First-principles data

* Ga2 In2 S1 Se3 (space group Pm, No. 6): LDA mean atomic volume 25.1 Å^3/atom
* ordered MgTe0.25S0.75 (space group P-43m, No. 215): PET-MAD-S 1.6 (machine-learned potential) modulus of rigidity (Hill average) 19.69 GPa, VRH Young's modulus 52.36 GPa, maximum zone-centre phonon frequency ω_max of the modelled cell 343.4 cm^-1, energy of mixing ΔE_mix (reference states: MgTe and MgS, both in space group F-43m) 43.96 meV per atom, ν (Hill average) 0.330, polycrystalline longitudinal sound velocity 5.409 km/s
* Mo1 Pd1 V2 (space group P4/nmm, No. 129), using the V2MoAu cell parameters: HSE12 DOS within ~0.2 eV of EF 0.421 states/eV per atom
* Ga1 Ge1 Pb1 (space group R-3m, No. 166): MACE-MPA-0 (machine-learned potential) compression modulus 36 GPa
* As4 Ge1 Hg2 Si1 (space group I-4, No. 82): HSE06 formation enthalpy -0.05 eV per atom
* Si4 Ta4 Ti3 Zr1 (space group Amm2, No. 38): TM (remark: doubtful: it includes the strain energy of another functional's geometry) formation enthalpy -0.64 eV per atom
* N1 Sn1 Sr1 (space group P4/nmm, No. 129): PET-OMAD-S (machine-learned potential) compression modulus 65 GPa
* ordered Ge0.5Si0.5O2 (space group Cmmm, No. 65): vdW-DF mean atomic volume 9.2 Å^3/atom